| formula | space group | theory | result |
|---|---|---|---|
| trigonal CaCd₂P₂ | P3̄m1 | the study of doping limits (r²SCAN+rVV10, against HSE06's band edges) | n-type doping limit below the conduction-band bottom 0.35 eV; p-type doping limit above the valence-band top -0.61 eV |
| Rb2SnTe5 | I4/mcm | the study of doping limits (r²SCAN+rVV10, against HSE06's band edges) | n-type doping limit below the conduction-band bottom 0.01 eV |
| zinc-blende GaP | F-43m | the study of doping limits (r²SCAN+rVV10, against HSE06's band edges) | n-type doping limit below the conduction-band bottom -0.13 eV; p-type doping limit above the valence-band top -0.83 eV; higher doping limit -0.13 eV |
| monoclinic Hg₂Se₃Zn | Cc | the study of doping limits (r²SCAN+rVV10, against HSE06's band edges) | n-type doping limit below the conduction-band bottom -0.62 eV; p-type doping limit above the valence-band top -0.15 eV; lower doping limit -0.62 eV |
| Cd5TeSe4 | P3m1 | the study of doping limits (r²SCAN+rVV10, against HSE06's band edges) | n-type doping limit below the conduction-band bottom -0.65 eV; p-type doping limit above the valence-band top -0.65 eV |
| AgAl3As2Se2 | P-4m2 | the study of doping limits (r²SCAN, against HSE06's band edges) | n-type doping limit below the conduction-band bottom 0.98 eV; p-type doping limit above the valence-band top 0.34 eV |
| tetragonal Ag₂BeO₄Si | I4̄ | the study of doping limits (r²SCAN, against HSE06's band edges) | n-type doping limit below the conduction-band bottom 0.63 eV; p-type doping limit above the valence-band top 0.64 eV |
| monoclinic CK₂N₂ | C2/m | the study of doping limits (r²SCAN, against HSE06's band edges) | n-type doping limit below the conduction-band bottom 0.886 eV; p-type doping limit above the valence-band top 1.29 eV |
| cubic MgS₄Zn₃ | P4̄3m | the study of doping limits (r²SCAN+rVV10, against HSE06's band edges) | n-type doping limit below the conduction-band bottom 0.19 eV; p-type doping limit above the valence-band top -0.08 eV |
| cubic Ba₄NaO₁₂Sb₃ | Im3̄m | the study of doping limits (r²SCAN, against HSE06's band edges) | n-type doping limit below the conduction-band bottom -0.49 eV; p-type doping limit above the valence-band top 1.24 eV |
| tetragonal CuFSSr | P4/nmm | the study of doping limits (r²SCAN, against HSE06's band edges) | n-type doping limit below the conduction-band bottom 1.86 eV; p-type doping limit above the valence-band top -0.63 eV |
| monoclinic BN₂Na₃ | P2₁/c | the study of doping limits (r²SCAN+rVV10, against HSE06's band edges) | n-type doping limit below the conduction-band bottom -0.12 eV; p-type doping limit above the valence-band top 0.88 eV; higher doping limit 0.88 eV |